Simulation summary

RbCaVS4 [P21/m, #11] by r²SCAN+rVV10 => E_f -1.5 eV per atom
Ba2Mg6ZnAl [R-3m, #166] by r2SCAN => E_f -0.1 eV per atom
PuTiF7 [P21, #4] by r²SCAN+U => E_f -3.9 eV per atom
NaCd2AlO4 [I-42m, #121] by r2SCAN => E_f -2.0 eV per atom
SrNbSbO6 [P-31c] by r2SCAN => E_f -2.5 eV per atom
GdTm(PO4)2 [I-4m2, #119] by r2SCAN => E_f -3.3 eV per atom
La4RuSe2S [P2/m, #10] by r²SCAN+rVV10 => E_f -1.8 eV per atom
Tl3MnSn2Te6 [C2/m] by r²SCAN+rVV10 => E_f -0.3 eV per atom
CaScGe2 [Amm2] by r2SCAN => E_f -0.7 eV per atom
Sc2TiNi4Si4 [Immm, #71] by r2SCAN => E_f -0.8 eV per atom
Rb2Be(SO4)2·2H2O [P21/c, #14] by r2SCAN => E_f -1.7 eV per atom
Y2TaIr4Ga3 [P-4m2] by r2SCAN => E_f -0.8 eV per atom
CsBePuS3 [P21/m, #11] by r²SCAN+rVV10 => E_f -1.7 eV per atom
BaSb2Se4 [Cmcm, #63] by r²SCAN+rVV10 => E_f -0.9 eV per atom
Na2In2ZrS6 [C2/m, #12] by r2SCAN => E_f -1.3 eV per atom
PrEr3S6 [P21/m] by r2SCAN => E_f -2.4 eV per atom